Crystal & Space group & System & Functional & Remark & Result \\
\hline
Sc4GaN5 & Immm & - & PET-OMAD-S (machine-learned potential) & - & compression modulus 196 GPa \\
BeZnSeTe & Pmm2, no. 25 & +1.2% uniaxial strain parallel to [001] & GGA-PBEsol & - & V/N 22.3 Å³ per atom \\
Au$_2$CaSnS$_3$Te & Cm, no. 8 & - & GGA-PBEsol & - & E$_{form}$ -0.53 eV atom⁻¹ \\
TaRhNi2 & P4/mmm & - & r²SCAN & without LO-TO splitting & ω$_{max}$(Γ) 256 cm-1 \\
Rb$_4$Sr$_4$AsPBi$_2$ & I4mm, no. 107 & in the unit cell of Cs$_4$Sr$_4$AsPBi$_2$ & HSE & - & theoretical minimum vertical band gap 1.145 eV \\
GaGe2Sb & I-42d & at 3 GPa & r²SCAN & - & lowest zone-center optical phonon frequency (negative if imaginary) 59.31 cm-1 \\
Lu2ZrIn & P4/mmm & - & optB88-vdW & - & E$_{form}$ -0.22 eV atom⁻¹ \\
rubidium potassium zirconium fluoride RbKZrF$_6$ & P312, no. 149 & - & PBE0+SOC & - & theoretical minimum vertical band gap 9.805 eV \\
CsClF$_6$ & R-3m, no. 166 & -1% uniaxial strain parallel to [11-20] & LDA & - & theoretical band gap 3.20 eV \\
In2GaAsP2 & Imm2 & - & LDA & - & E$_{form}$ -0.26 eV atom⁻¹ \\
AuPd2Zn & I4/mmm & - & optB88-vdW & - & N(E) within ~0.2 eV of E$_F$ 0.271 states/eV per atom; mean Fermi speed 8.570 10⁵ m/s \\
ordered Sr$_{0.5}$Ca$_{0.5}$Se$_2$ & P2/c, no. 13 & - & GGA-PBEsol & without LO-TO splitting & ω$_{max}$(Γ) 232 cm-1 \\